[r2SCAN+rVV10] orthorhombic FrYZnTe3 (Cmcm): nearest neighbours (Zn–Te) = 2.64 Å, nearest neighbours (Y–Te) = 3.07 Å, nearest neighbours (Fr–Te) = 3.88 Å
[r2SCAN+rVV10] triclinic C38H22Br2N2O6Zn (P-1): nearest neighbours (H–C) = 1.08 Å, nearest neighbours (C–O) = 1.23 Å, nearest neighbours (N–C) = 1.34 Å, nearest neighbours (C–C) = 1.37 Å, nearest neighbours (C–Br) = 1.90 Å, nearest neighbours (Zn–O) = 2.04 Å
[DFT-r2SCAN] BaLaB12 (P4/mmm): nearest neighbours (B–B) = 1.67 Å, nearest neighbours (La–B) = 3.07 Å, nearest neighbours (Ba–B) = 3.10 Å
[DFT-r2SCAN] monoclinic Zr2NiBi (P2_1/m): nearest neighbours (Zr–Ni) = 2.65 Å, nearest neighbours (Ni–Bi) = 2.71 Å
[DFT-r2SCAN] rhombohedral Mn2PdCuSb2 (R3m): nearest neighbours (Cu–Sb) = 2.62 Å, nearest neighbours (Mn–Cu) = 2.66 Å, nearest neighbours (Mn–Pd) = 2.66 Å
[DFT-r2SCAN] orthorhombic TbNi4Si (Cmmm): nearest neighbours (Ni–Si) = 2.34 Å, nearest neighbours (Tb–Ni) = 2.77 Å
[DFT-r2SCAN] orthorhombic Y2RhIrSi4 (Amm2): nearest neighbours (Ir–Si) = 2.32 Å, nearest neighbours (Rh–Si) = 2.32 Å, nearest neighbours (Y–Si) = 3.13 Å
[r2SCAN+rVV10] KLiSeCl6 (P312): nearest neighbours (Se–Cl) = 2.42 Å, nearest neighbours (Li–Cl) = 2.52 Å, nearest neighbours (K–Cl) = 3.08 Å
[r2SCAN+rVV10] rhombohedral K3Ac3SnS8 (R-3m): nearest neighbours (Sn–S) = 2.64 Å, nearest neighbours (Ac–S) = 2.95 Å, nearest neighbours (K–S) = 3.22 Å
[r2SCAN+rVV10] monoclinic TcBr3Cl (Cc): nearest neighbours (Tc–Cl) = 2.26 Å, nearest neighbours (Tc–Br) = 2.40 Å
[DFT-r2SCAN] triclinic Rb3CuO3 (P-1): nearest neighbours (Cu–O) = 1.83 Å, nearest neighbours (Rb–O) = 2.71 Å
[DFT-r2SCAN] rhombohedral Sr3Au2Al7 (R-3m): nearest neighbours (Au–Al) = 2.65 Å, nearest neighbours (Al–Al) = 2.83 Å, nearest neighbours (Sr–Au) = 3.34 Å, nearest neighbours (Sr–Al) = 3.39 Å
[DFT-r2SCAN] orthorhombic CdPH (Ama2): nearest neighbours (P–H) = 1.42 Å, nearest neighbours (Cd–P) = 2.61 Å
[DFT-r2SCAN] Ba3ZnTe2O9 (P-3m1): nearest neighbours (Te–O) = 1.97 Å, nearest neighbours (Zn–O) = 2.14 Å, nearest neighbours (Ba–O) = 2.91 Å
[DFT-r2SCAN] triclinic EuPd(IO3)4 (P1): nearest neighbours (I–O) = 1.80 Å, nearest neighbours (Pd–O) = 2.02 Å, nearest neighbours (Eu–O) = 2.51 Å
[DFT-r2SCAN] orthorhombic Y3RhZn2 (Cmmm): nearest neighbours (Y–Rh) = 2.98 Å, nearest neighbours (Y–Zn) = 3.02 Å
[r2SCAN+rVV10] orthorhombic SrCaMnTe3 (Cmcm): nearest neighbours (Mn–Te) = 2.69 Å, nearest neighbours (Ca–Te) = 3.16 Å, nearest neighbours (Sr–Te) = 3.39 Å
[r2SCAN+U+rVV10] Ag3CuCl8 (C2/m): nearest neighbours (Cu–Cl) = 2.29 Å, nearest neighbours (Ag–Cl) = 2.45 Å
[r2SCAN+rVV10] trigonal RbPbRhCl6 (P312): nearest neighbours (Rh–Cl) = 2.36 Å, nearest neighbours (Pb–Cl) = 2.88 Å, nearest neighbours (Rb–Cl) = 3.23 Å
[r2SCAN+rVV10] monoclinic C8H10CdK2N2 (C2/c): nearest neighbours (N–H) = 1.02 Å, nearest neighbours (C–H) = 1.07 Å, nearest neighbours (C–C) = 1.22 Å, nearest neighbours (Cd–C) = 2.22 Å, nearest neighbours (K–C) = 2.95 Å, nearest neighbours (K–N) = 2.95 Å
[DFT-r2SCAN] monoclinic NiCoSb2S2 (P2_1): nearest neighbours (Co–S) = 2.34 Å, nearest neighbours (Ni–S) = 2.38 Å, nearest neighbours (Co–Sb) = 2.51 Å, nearest neighbours (Sb–S) = 2.51 Å
[DFT-r2SCAN] LiCuThSe3 (Cmcm): nearest neighbours (Cu–Se) = 2.43 Å, nearest neighbours (Th–Se) = 2.90 Å, nearest neighbours (Li–Se) = 2.97 Å
[DFT-r2SCAN] rhombohedral Ti2Ni3In2 (R-3m): nearest neighbours (Ti–Ni) = 2.40 Å, nearest neighbours (Ni–In) = 2.69 Å
[DFT-r2SCAN] tetragonal Sr2YPt4Sn3 (P-4m2): nearest neighbours (Pt–Sn) = 2.63 Å, nearest neighbours (Y–Pt) = 2.81 Å, nearest neighbours (Sr–Pt) = 3.45 Å